| crystal | space group | system | functional | result |
|---|---|---|---|---|
| InGaN2 | Cc | neutral Ga vacancy (site 2 of 2), 32-atom cell | r2SCAN meta-GGA | mean outward displacement of first-shell atoms from the defect site 0.262 angstrom; displacement d$_{max}$ of the most displaced host atom 0.362 angstrom |
| Na5HClF3 | Cm | - | DFT (PBEsol) | enthalpy of mixing ΔH$_{mix}$ from the C2/m end members Na$_{5}$HF$_{4}$ and Na$_{5}$HCl$_{4}$ 37.76 meV atom⁻¹ |
| orthorhombic Mg$_{2}$SiO$_{4}$ | Fddd, orthorhombic | (001) surface plane, 5.4 Å thick | DFT (PBEsol) | ionisation energy 6.87 eV |
| monoclinic V$_{3}$NbB$_{4}$ | Cm, monoclinic | - | RPA@r2SCAN | E$_{form}$ -0.80 eV atom⁻¹ |